First-principles data

F trapped at a vacancy of C in ZrC (space group Fm-3m) (F next to 6 Zr) was studied in RPBE on rescaled r2SCAN geometries (remark: not checked against measurements), where its vacancy trapping energy of interstitial fluorine neglecting zero-point energy (positive when trapping is favorable) equals 3.80 eV and its vacancy trap binding energy for the fluorine interstitial (attraction positive, r2SCAN ZPVE included) equals 3.80 eV.

Within RPBE on rescaled r2SCAN geometries, F trapped at a vacancy of N in TiTaN2 (space group I41/amd) (F next to 3 Ta and 3 Ti and 12 N) (remark: not checked against measurements; the real crystal is probably full of vacancies, unlike this ideal one) is found to have a vacancy trapping energy of interstitial fluorine neglecting zero-point energy (positive when trapping is favorable) of 3.71 eV and a vacancy trap binding energy for the fluorine interstitial (attraction positive, r2SCAN ZPVE included) of 3.75 eV.

Within r2SCAN+rVV10 on rescaled r2SCAN geometries, F trapped at a vacancy of N in Nb₄N₃ (space group No. 139) (most stable of the nonequivalent N vacancy sites, F neighboring 6 Nb) (remark: not checked against measurements; the lowest interstitial has a host atom off its site, which may take a high barrier to reach) is found to have a vacancy trapping energy of interstitial fluorine neglecting zero-point energy (positive when trapping is favorable) of 0.98 eV and a vacancy trap binding energy for the fluorine interstitial (attraction positive, r2SCAN ZPVE included) of 0.98 eV.

Within r2SCAN+rVV10 on rescaled r2SCAN geometries, F trapped at a vacancy of Mo in MoN (molybdenum mononitride) (space group No. 62) (F environment: 2 Mo + 3 N, off-lattice host N) (remark: not checked against measurements) is found to have a vacancy trapping energy of interstitial fluorine neglecting zero-point energy (positive when trapping is favorable) of 2.12 eV and a vacancy trap binding energy for the fluorine interstitial (attraction positive, r2SCAN ZPVE included) of 2.14 eV.

Within r2SCAN+rVV10 on rescaled r2SCAN geometries, F trapped at a vacancy of Al in Ti2AlC (space group P63/mmc) (F next to 3 Ti) (remark: not checked against measurements) is found to have a vacancy trapping energy of interstitial fluorine neglecting zero-point energy (positive when trapping is favorable) of 1.80 eV and a vacancy trap binding energy for the fluorine interstitial (attraction positive, r2SCAN ZPVE included) of 1.78 eV.

Within RPBE on rescaled r2SCAN geometries, F trapped at a vacancy of Si in VSi₂ (vanadium disilicide) (space group No. 180) (fluorine with 2 V and 4 Si in its coordination shell) (remark: not checked against measurements) is found to have a vacancy trapping energy of interstitial fluorine neglecting zero-point energy (positive when trapping is favorable) of 2.95 eV and a vacancy trap binding energy for the fluorine interstitial (attraction positive, r2SCAN ZPVE included) of 2.97 eV.